PBE run on Al4TaTi (Amm2, No. 38), (010) surface plane, film 5.9 angstroms in thickness finished: γ_surf = 1.79 J m-2
EAM (force field) run on L10 FeNi (P4/mmm, No. 123), (110) surface plane, film 10.5 angstroms in thickness finished: γ_surf = 1.70 J m-2
r²SCAN+rVV10 run on AgGaSSe (Cc, No. 9), (010) surface plane, film 12.3 angstroms in thickness (remark: doubtful: it includes the strain energy of another functional's geometry) finished: γ_surf = 0.51 J m-2
PBEsol run on Ni2Pd (Immm, No. 71), (010) surface plane, film 5.3 angstroms in thickness finished: γ_surf = 2.29 J m-2
PBE run on CsAlBr4 (Pnma), (001) surface, 15.4 Å film finished: γ_surf = 0.03 J m-2
r2SCAN run on O4TiV (Cmmm, No. 65), (010) surface plane, film 6.4 angstroms in thickness (remark: doubtful: it includes the strain energy of another functional's geometry) finished: γ_surf = 0.29 J m-2
PET-MAD-S 1.6 (machine-learned potential) run on zinc-blende SZn (F-43m, No. 216), (110) surface plane, film 9.5 angstroms in thickness finished: γ_surf = 0.54 J m-2
PET-MAD-S 1.6 (machine-learned potential) run on monoclinic KO3Cl (P21/m), (010) surface, 16.8 Å film finished: γ_surf = 0.24 J m-2
LDA run on CsNa3O2 (C2/m), (100) surface, 6.7 Å film (remark: doubtful: it includes the strain energy of another functional's geometry) finished: γ_surf = 0.36 J m-2
PBE run on HgSSeZn (R3m, No. 160), (11-20) surface plane, film 6.1 angstroms in thickness (remark: doubtful: it includes the strain energy of another functional's geometry) finished: γ_surf = 0.25 J m-2
PBEsol run on Cd2Hg3S3Te3Zn (Cm, No. 8), (010) surface plane, film 13.0 angstroms in thickness finished: γ_surf = 0.21 J m-2
PW91 run on InGaN2 (Cm), (010) surface, 8.4 Å film (remark: doubtful: it includes the strain energy of another functional's geometry) finished: γ_surf = 1.41 J m-2
optB88-vdW run on O4TiZr (P21212, No. 18), (010) surface plane, film 12.8 angstroms in thickness finished: γ_surf = 1.42 J m-2
PBEsol run on Al2N5Sc3 (I4/mmm, No. 139), (110) surface plane, film 8.7 angstroms in thickness finished: γ_surf = 1.14 J m-2
LDA run on C49 Si2Zr, (001) surface plane, film 7.4 angstroms in thickness (remark: doubtful: it includes the strain energy of another functional's geometry) finished: γ_surf = 1.82 J m-2
PBE+D4 run on zinc-blende AlAs (F-43m), (110) surface, 8.1 Å film (remark: doubtful: it includes the strain energy of another functional's geometry) finished: γ_surf = 0.93 J m-2
PBE+D3 run on BaSi2 (P6/mmm, No. 191), (11-20) surface plane, film 8.2 angstroms in thickness (remark: doubtful: it includes the strain energy of another functional's geometry) finished: γ_surf = 0.47 J m-2
RPBE run on FeSi-type RuSi (P213), (001) surface, 4.7 Å film (remark: doubtful: it includes the strain energy of another functional's geometry) finished: γ_surf = 1.83 J m-2
PBE run on L12-ordered Fe3Pt, (111) surface plane, film 8.6 angstroms in thickness finished: γ_surf = 1.90 J m-2
PBE+D3(BJ) run on CuP2 (P21/c, No. 14), (001) surface plane, film 3.5 angstroms in thickness (remark: doubtful: it includes the strain energy of another functional's geometry) finished: γ_surf = 1.19 J m-2
PBE+D3 run on perovskite O3SnSr (Pnma, No. 62), (001) surface plane, film 8.7 angstroms in thickness (remark: doubtful: it includes the strain energy of another functional's geometry) finished: γ_surf = 1.33 J m-2
PET-OMat-S (machine-learned potential) run on Al3AsSb2 (Imm2, No. 44), (010) surface plane, film 12.7 angstroms in thickness finished: γ_surf = 0.54 J m-2
MEAM (force field) run on hcp Ag, (0001) surface plane, film 9.6 angstroms in thickness finished: γ_surf = 0.82 J m-2; vs experiment: Ag (phase not stated): mean surface energy = 1.12 J/m² (at melting point)
LDA run on NiSi2Ti (Pmn21, No. 31), (100) surface plane, film 3.8 angstroms in thickness finished: γ_surf = 1.85 J m-2